DFT results

* adsorbed H₂ on silicon-terminated MoSi₂(101̄1) (hexagonal polymorph): rev-vdW-DF2 (remark: this method missed its lab check on binding energies) adsorption Gibbs free energy ΔG_ads(T, p) at T = 200 °C and p = 10 Pa, harmonic approximation 0.62 eV, adsorption Gibbs free energy ΔG_ads(T, p) at T = 300 °C and p = 10 Pa, harmonic approximation 0.75 eV, adsorption Gibbs free energy ΔG_ads(T, p) at T = 400 °C and p = 10 Pa, harmonic approximation 0.87 eV
* aqueous-phase Si–H hydrolysis by H2O in the Si(SiH₃)(OH)₂-H cluster model of Si, pure water, 3 explicit water molecules added, via the associative pathway: ωB97M-V/SMD//B3LYP-D4 (remark: this method missed its lab check) complexation free energy at 25 °C (reactant complex minus separated reactants) 10.1 kJ/mol, free energy of the adduct intermediate relative to the isolated reactants at 25 °C 91.5 kJ/mol, Gibbs free energy ΔG at 25 °C of the second transition state, in which the Si–H bond breaks and hydrogen is transferred, referenced to infinitely separated reactants 96.8 kJ/mol, ΔG(separated reactants → product complex) at 25 °C -72.5 kJ/mol
* the reaction SiH3SiH2SiH2* → SiH3SiH2* + SiH2* on Si-terminated NiSi2(111): harmonic transition-state theory on RPBE//rev-vdW-DF2 log₁₀ of the forward rate constant kf (s⁻¹) at 200 °C 5.5, log₁₀ of the forward rate constant kf (s⁻¹) at 300 °C 6.7, log₁₀ of the forward rate constant kf (s⁻¹) at 400 °C 7.6, log₁₀(k_−1/s⁻¹), reverse step, per site with θ = 1 for each reacting adsorbate, T = 300 °C 5.2
* gaseous H2CN, name: methaniminyl radical: ωB97M-V//ωB97X-D3(BJ) (remark: not checked against measurements) vertical ionization potential 10.48 eV, adiabatic IP (cation undergoes rearrangement) 7.39 eV, EA_vert 0.34 eV, anion VDE 0.54 eV
* alpha-quartz SiO2 (space group P3221), Al on Si's site next to As on Si's site, charge 0, C1 symmetry, local vibrational mode: the only one, mostly of atoms other than the defect's Al, in a phonon gap: r²SCAN fraction of the mode's kinetic energy on one O atom 1.80 Å from the defect Al atom 0.70, squared amplitude of the normalized mass-weighted eigenvector on an As atom close to the defect 0.13, squared amplitude of the normalized mass-weighted eigenvector on an O atom close to the defect 0.08
* clean (001) facet of β-Mo₂N, etch step HBr(g) → Br (on 2 Mo) + H (on 1 N) (HBr splitting its H-Br bond, starting over Mo and N), surface unit cell of 1.44 nm²: r2SCAN+rVV10 (remark: r2SCAN+rVV10's magnetism here may be an artefact; the surface is metastable, as it has a lower form) net Bader charge on the reacting N atom at the saddle point -1.55 e, net Bader charge on the reacting Mo atom at the saddle point 0.97 e, net Bader charge on the reacting Br atom at the saddle point -0.25 e, net Bader charge on the reacting H atom at the saddle point 0.23 e
* Mo3Al (space group Pm-3n), (110) surface, outer planes as cut: Mo2/Mo2/Mo2/Al2 at depths of 0.0/0.9/1.8/2.6 Å: RPBE//rev-vdW-DF2 (remark: not checked against measurements) work function 3.74 eV
* gaseous Rh(thd)(CO), name: carbonyl(2,2,6,6-tetramethyl-3,5-heptanedionato)rhodium: ωB97X-D3(BJ) vibrational zero-point energy 7.988 eV
* a-InZnO (In:Zn = 5:1), Zn atom (neighbours O at 1.94, 1.98 and 2.05 Å; H at 1.73 Å; nearest metal Zn at 3.07 Å; 1.73 Å from the defect) at an O vacancy holding two H (charge +2; as one H on metal and a hydroxyl; the missing O was bonded to 4 In and 1 Zn; nearest metals Zn at 2.0 Å, In at 2.3 Å, In at 2.6 Å, In at 2.7 Å and In at 2.8 Å): HSE06 on r2SCAN geometries (remark: such values missed their lab check; a learned potential made the glass) ⁶⁷Zn C_Q 22.3 MHz, EFG asymmetry parameter η 0.29
* a-InGaO (In:Ga = 1:2), Ga atom (bonded to 5 O at 1.82 to 2.29 Å), defect-free, melt-quenched sample 1: r²SCAN (remark: such values missed their lab check; a learned potential made the glass) ⁷¹Ga C_Q 14.4 MHz, EFG asymmetry parameter η 0.48
* clean (111) surface of copper, reaction SiH2I2 → SiHI2* + H*, 0.88 nm² surface unit cell: optB88-vdW//r2SCAN+rVV10 (remark: r2SCAN+rVV10 missed its lab check on barriers; the adsorbed molecule has a nearly broken bond) ETS − EIS, with the adsorbed state as initial state (IS) 1.31 eV
* sinoite (Si₂N₂O), C–vacancy complex (C_N–V_O), charge 0, spin 1/2, about C1 symmetry, nucleus: Si with 1 O at 1.63 Å and 3 N at 1.71 to 1.73 Å, 4.43 Å from the atom with the most spin: DD-PBE0 on HSE06 geometries net unpaired spin inside the atomic Voronoi polyhedron 0.002 electrons
* pristine ruthenium (0001) substrate, C atom (bonded to 2 H and 2 C; one of 2 alike) of intact adsorbed BuSH, at a coverage of 0.99/nm²: r2SCAN+rVV10 (remark: at best metastable, as a reacted form is lower) d_C-H 1.10 Å, bonded C–C distance 1.52 Å, height relative to the topmost heavy atom of the surface before adsorption 3.9 Å
* Si substituting for Ti at the coherent interface of C54 TiSi2(001) with O-terminated α-quartz SiO2(0001), one antisite atom per 0.59 nm², matched at 1:1 surface cells, rotated by 0.1°, SiO2 strained by -2.9% and -3.4%, with a the shortest axis and c the longest: r²SCAN (remark: not checked against measurements; an idealized interface, with no sites tried inside the SiO2; the antisite atom relaxes over 1 Å off that site) ΔE_seg for the lowest-energy segregation site, bulk TiSi₂ substitutional reference (negative = attractive) -3.47 eV
* gas-phase ion-pair formation e⁻ + RhCp(C2H4) → RhCp⁻ + C2H4⁺ + e⁻: B2GP-PLYP-D3(BJ)//ωB97X-D3(BJ) (remark: not checked against measurements) 0 K thermochemical threshold energy 11.78 eV
* amorphous In-Ga-Zn oxide (In:Ga:Zn = 4:2:3), O atom (bonded to 2 In and 2 Zn at 2.06 to 2.20 Å), defect-free, quenched sample 3: LAK on r2SCAN geometries (remark: such values missed their lab check; a learned potential made the glass) C_Q (e²qQ/h) of ¹⁷O 2.20 MHz